Computed values

At the r2SCAN level, a neutral missing F atom in Cs₂RbFeF₆ in Fm3̄m, no. 225 (simulation box of 30 atoms) shows an average outward displacement of the defect's nearest neighbors of 0.089 Å and a maximum displacement of a host atom from its unrelaxed position of 0.287 Å.
At the r2SCAN level, a neutral Rh-on-Ga antisite defect (site 1 of 3) in HfRh₄Ga₃ in P4/mmm, no. 123 (simulation box of 32 atoms) shows an average outward displacement of the defect's nearest neighbors of 0.072 Å and a maximum displacement of a host atom from its unrelaxed position of 0.115 Å.
At the PBEsol level, a neutral missing Sb atom in Au₃InSbBi in P2₁/m, no. 11 (simulation box of 24 atoms) shows an average outward displacement of the defect's nearest neighbors of -0.041 Å and a maximum displacement of a host atom from its unrelaxed position of 1.085 Å.
At the r2SCAN level, a neutral Pt-on-Rh antisite defect in ScRh₂PtB in P4/mmm, no. 123 (simulation box of 30 atoms) shows an average outward displacement of the defect's nearest neighbors of 0.034 Å and a maximum displacement of a host atom from its unrelaxed position of 0.039 Å.
According to r2SCAN, a neutral missing Li atom (site 2 of 2) in lithium metatitanate in C2/c, no. 15 (simulation box of 36 atoms) has an average outward displacement of the defect's nearest neighbors of 0.061 Å and a maximum displacement of a host atom from its unrelaxed position of 0.180 Å.
At the r2SCAN level, a neutral missing Fe atom in Sr₃Fe₂O₄Cl₂ in I4/mmm, no. 139 (simulation box of 33 atoms) shows an average outward displacement of the defect's nearest neighbors of 0.220 Å and a maximum displacement of a host atom from its unrelaxed position of 0.243 Å.
At the r2SCAN level, a neutral Y vacancy (3-fold site) in Y3Si in Pnma (32-atom cell) shows an average outward displacement of the defect's nearest neighbors of 0.049 Å and a maximum displacement of a host atom from its unrelaxed position of 0.183 Å.
According to r2SCAN, a neutral Mn-on-Ni antisite defect in MnNiF₆ in R3̄, no. 148 (simulation box of 32 atoms) has an average outward displacement of the defect's nearest neighbors of -0.009 Å and a maximum displacement of a host atom from its unrelaxed position of 0.034 Å.